Calculated properties

vacant O site near the interface of (001)-oriented monoclinic HfO$_2$ on amorphous SiO$_2$, 0.5 Å into the monoclinic HfO2 from interface 2, at a site bonded to 2 Hf + 1 Si / TASK (remark: one site in one model; shallow levels aren't counted; includes a wider rearrangement of the stack) / stable charge with the Fermi level at the VBM of monoclinic HfO2 2 e / stable charge with the Fermi level at the CBM of monoclinic HfO2 -2 e